We ran r2SCAN on a (111)-oriented surface of Fe2VSi (Fm-3m, No. 225) (top layer Fe, then Si) and found that its work function is 3.44 eV. We ran r2SCAN on a (110)-oriented surface of marcasite-type cobalt diselenide (top layer Se, then Se and 2 Co) and found that its work function is 5.70 eV. When the (0001) surface of Ba4RhAuZn2 (P-6m2) (ending in Ba over AuZn) is calculated with r²SCAN+rVV10, the work function is 2.51 eV. When a (001)-oriented surface of thulium nickel borocarbide (I4/mmm, No. 139) (top layer TmC, then B) is calculated with r2SCAN, the work function is 3.19 eV. We ran r2SCAN on a (10-11)-oriented surface of CeAuCd (P-62m, No. 189) (top layer Cd, then Ce) and found that its work function is 3.07 eV. When a (001)-oriented surface of Ca2Ir5B4 (Fmmm, No. 69) (top layer half a layer of Ir, then Ca) is calculated with r2SCAN, the work function is 3.81 eV. When a (100)-oriented surface of Nb6RuPd (Pm-3, No. 200) (top layer Nb, then Nb2Ru) is calculated with r2SCAN, the work function is 3.90 eV. When the (110) surface of antiperovskite Ti3InC (Pm-3m) (ending in 2 Ti over TiInC) is calculated with r2SCAN, the work function is 3.28 eV. We ran r2SCAN on the (111) surface of B2 MnNi (Pm-3m) (ending in Ni over Mn) and found that its work function is 4.25 eV. When a (110)-oriented surface of CuAl2-type Ta2Ni (I4/mcm, No. 140) (top layer Ta, then 2 Ni) is calculated with r2SCAN, the work function is 3.92 eV. We ran r2SCAN on a (110)-oriented surface of YAg2CuF8 (P-1, No. 2) (top layer F, then F and 2 F) and found that its work function is 6.92 eV. When a (0001)-oriented surface of Nb2Mn3Ni (P63/mmc, No. 194) (top layer half a layer of Ni, then Nb) is calculated with r2SCAN, the work function is 3.61 eV. We ran r2SCAN on a (10-10)-oriented surface of YNi6Si4 (P-6m2, No. 187) (top layer Y, then Ni) and found that its work function is 2.70 eV. We ran r2SCAN on a (110)-oriented surface of dirhodium phosphide (Fm-3m, No. 225) (top layer Rh2P, then Rh2P) and found that its work function is 4.80 eV. When the (10-10) surface of MoNiP8 (P-31c) (ending in MoP4 over 2 P) is calculated with r2SCAN, the work function is 5.00 eV. We ran r2SCAN on a (10-11)-oriented surface of NiCr3(SO4)6 (R3, No. 146) (top layer O (out of SO), then Ni, S (out of SO) and 2 O) and found that its work function is 5.41 eV. When a (0001)-oriented surface of ScZn2 (P63/mmc, No. 194) (top layer 3 Zn, then Sc) is calculated with r2SCAN, the work function is 4.68 eV. We ran r2SCAN on a (01-12)-oriented surface of Ba8Bi10O27 (R-3, No. 148) (top layer O, then O and BaBi) and found that its work function is 3.97 eV. We ran r2SCAN on a (001)-oriented surface of SrIrIn5 (P4/mmm, No. 123) (top layer 2 In, then Ir) and found that its work function is 3.90 eV. We ran r2SCAN on a (101)-oriented surface of tin monophosphide (I4mm, No. 107) (top layer P, then Sn) and found that its work function is 4.62 eV. When a (001)-oriented surface of HoMn2Ge2 (I4/mmm, No. 139) (top layer Ge, then 2 Mn) is calculated with r2SCAN, the work function is 4.90 eV. We ran r2SCAN on a (101)-oriented surface of YbMn4Al8 (I4/mmm, No. 139) (top layer half a layer of Al, then YbMn2Al2) and found that its work function is 3.96 eV. When the (011) surface of Cu2SiTe3 (Imm2) (ending in half a plane of Cu over Te and Si) is calculated with r²SCAN+rVV10, the work function is 4.47 eV. We ran r2SCAN on a (101)-oriented surface of Sr2MgPt4Sn3 (P-4m2, No. 115) (top layer half a layer of Sr, then PtSn) and found that its work function is 3.07 eV. We ran r2SCAN on a (100)-oriented surface of inverse perovskite Sc3InN (top layer Sc2N, then ScIn) and found that its work function is 3.31 eV. We ran r2SCAN on a (100)-oriented surface of PtCuIn4 (P4/mmm, No. 123) (top layer CuIn2, then PtIn2) and found that its work function is 4.29 eV. We ran r2SCAN on a (100)-oriented surface of ScMg2Ag (F-43m, No. 216) (top layer half a layer of ScMg, then MgAg) and found that its work function is 3.33 eV. We ran r2SCAN on a (001)-oriented surface of η-Ta2N3 (Pnma, No. 62) (top layer Ta, then N) and found that its work function is 3.92 eV. We ran r2SCAN on a (10-10)-oriented surface of Ru2B3 (P63/mmc, No. 194) (top layer Ru2B3, then Ru2B3) and found that its work function is 5.02 eV. When a (001)-oriented surface of La6Mg5Ga (Cmmm, No. 65) (top layer 3 Mg, then 3 La) is calculated with r2SCAN, the work function is 3.42 eV. When a (100)-oriented surface of L12 HoAl3 (top layer 2 Al, then HoAl) is calculated with r2SCAN, the work function is 4.40 eV. When a (100)-oriented surface of Cu3V2O9(O2) (C2/m, No. 12) (top layer O, then 2 O and O) is calculated with r2SCAN, the work function is 7.59 eV.